PBEsol+U run on MnLiO2 (space group Fddd, no. 70), Cd(Li) defect, substitution level 1/8 finished: total spin magnetic moment of the cell = 1 μ_B, highest spin moment of any atom = 4.571 μ_B